Formula, System, Functional, Result
TiBr4 + HCOOH → Ti(HCOO)Br3 + HBr (gas-phase protonolysis), -, ωB97X-D3(BJ), Ti-Br distance (reacting bond in the first reactant) 2.30 Å; Ti-Br Mayer bond order (reacting bond in the first reactant) 1.24; Hirshfeld charge on the Ti in the first reactant 0.30 e; H-O distance (reacting bond in the second reactant) 0.97 Å; H-O Mayer bond order (reacting bond in the second reactant) 0.95
metathesis reaction TiBr4 + AlH3 → TiHBr3 + AlH2Br in the gas phase, -, ωB97X-D3(BJ), Ti-Br distance (reacting bond in the first reactant) 2.30 Å; Ti-Br Mayer bond order (reacting bond in the first reactant) 1.24; Hirshfeld charge on the Ti in the first reactant 0.30 e; Al-H distance (reacting bond in the second reactant) 1.59 Å; Al-H Mayer bond order (reacting bond in the second reactant) 0.95; Hirshfeld charge on the Al in the second reactant 0.49 e
the gas-phase ligand exchange TiBr4 + SiH2I2 → TiBr3I + SiH2BrI, -, ωB97X-D3(BJ), Ti-Br distance (reacting bond in the first reactant) 2.30 Å; Ti-Br Mayer bond order (reacting bond in the first reactant) 1.24; Hirshfeld charge on the Ti in the first reactant 0.30 e; Si-I distance (reacting bond in the second reactant) 2.41 Å; Si-I Mayer bond order (reacting bond in the second reactant) 1.18; Hirshfeld charge on the Si in the second reactant 0.24 e
metathesis reaction TiBr4 + SiH2Cl2 → TiHBr3 + SiHBrCl2 in the gas phase, -, ωB97X-D3(BJ), Ti-Br distance (reacting bond in the first reactant) 2.30 Å; Ti-Br Mayer bond order (reacting bond in the first reactant) 1.24; Hirshfeld charge on the Ti in the first reactant 0.30 e; Si-H distance (reacting bond in the second reactant) 1.47 Å; Si-H Mayer bond order (reacting bond in the second reactant) 0.94; Hirshfeld charge on the Si in the second reactant 0.35 e
prereactive complex in the gas-phase abstraction reaction of TiBr4 with SiH3 forming TiBr3 and SiH3Br, multiplicity = 2, ωB97X-D3(BJ), Ti-Br distance (bond that the reaction breaks) 2.30 Å; Ti-Br Mayer bond order (bond that the reaction breaks) 1.21; Si-Br distance (bond that the reaction forms) 3.61 Å; Si-Br Mayer bond order (bond that the reaction forms) 0.03
TiBr4 + N2H4 → Ti(NH2NH)Br3 + HBr (gas-phase protonolysis), -, ωB97X-D3(BJ), Ti-Br distance (reacting bond in the first reactant) 2.30 Å; Ti-Br Mayer bond order (reacting bond in the first reactant) 1.24; Hirshfeld charge on the Ti in the first reactant 0.30 e; H-N distance (reacting bond in the second reactant) 1.02 Å; H-N Mayer bond order (reacting bond in the second reactant) 0.99
the transition state of the gas-phase silylation TiBr4 + Si2H6 → Ti(SiH3)Br3 + SiH3Br, singlet path, ωB97X-D3(BJ), Ti-Br distance (breaking bond) 2.57 Å; Ti-Br Mayer bond order (breaking bond) 0.66; Si-Si distance (breaking bond) 2.73 Å; Si-Si Mayer bond order (breaking bond) 0.35; Ti-Si distance (forming bond) 2.52 Å; Ti-Si Mayer bond order (forming bond) 0.77